Computed values

The reaction Si-O + NH3 → Si-NH2 + H-O of one molecule with one Si-O bond in bond-switch-generated a-SiO₂ of normal density (IS, molecule beside a single 1.63 Å bond chosen for low ETS, 4 O around the attacked Si and 2 Si around the leaving O, whose other bond lies at 133° to this one) was studied in r2SCAN+rVV10 (remark: the glass is a bond-switching model; other bonds change too), where its Si–O distance (attacked atom to leaving atom) equals 1.64 angstrom, its Si–N distance (attacked atom to the molecule's N) equals 5.15 angstrom, its r(N_mol···H_transferred) equals 1.02 angstrom and its d(O_leaving–H_transferred) equals 4.31 angstrom.
Within harmonic transition-state theory on RPBE//rev-vdW-DF2, the surface step AlH(CH₃)₂Cl* + RhCl₂* → Al(CH₃)₂Cl* + RhHCl₂* on the Al/Rh-terminated (110) face of RhAl (remark: close to its periodic image, so may depend on the cell's size; only an estimate, as no saddle converged; further bonds break past the saddle) is found to have a log10 of the site-normalized backward rate constant in s⁻¹ at unit coverages, 300 °C of 8.1.
A Cl atom (in Cl3Hf; bonded to Hf; Cl-Hf 2.42 Å) of the adsorbed product of the step O-H* + HfCl4 → O-HfCl3* + HCl on am-Al₂O₃ with a surface OH concentration of 7.2 per nm² (θ = 0.90 nm⁻²) was studied in HSE06 ΔSCF on r2SCAN+rVV10 geometries (remark: its lab check passed, but had no case like this; one small patch, and a learned potential made the glass; the surface is metastable, as it has a lower form; the product may have lower forms), where its Cl 2p3/2 binding energy (referenced to the vacuum level of the adsorbate-free surface, calibrated to one measured line) equals 203.70 eV.
Within rev-vdW-DF2, the reaction NH3* → NH2* + H* on Ru(0001) precovered with 2.0 tmm per nm² (1.02 nm² cell, tmm: trimethylenemethane) (remark: this method missed its lab check on clean surfaces' barriers; any barrier to entering the layer is left out) is found to have a transition-state energy relative to the gas-phase reactant of 0.22 eV.
Within ωB97X-D3(BJ), gaseous Ir(NMe2)⁻ (doublet, anion of: (dimethylamido)iridium) is found to have a distance between the iridium and nitrogen atoms of 1.941 angstrom.
Within r2SCAN, the C_Si–Oᵢ pair in diamond cubic Si (Fd3̄m) (charge state 0, Cs symmetry) is found to have an average O–Si bond length (2 bonds of the defect O, 64-site supercell, single k-point) of 1.618 angstrom, an average C–Si bond length (4 bonds of the defect C, 64-site supercell, single k-point) of 2.004 angstrom and a net integrated spin magnetization of 0 Bohr magnetons.
Within CCSD(T)//PBE0-D3(BJ), the gas-phase reaction PH2(OEt) → PH3 + MeCHO (remark: not checked against measurements) is found to have a single-step enthalpy barrier at 298 K of 327.2 kJ mol⁻¹.
Within scalar-relativistic r2SCAN, an isolated pair of neutral W and Au atoms (lowest electronic state found, head-on collision, by centre-of-mass energy) (remark: not checked against measurements) is found to have a closest-approach distance at 1000 eV of 0.774 angstrom and a closest-approach distance at 3000 eV of 0.586 angstrom.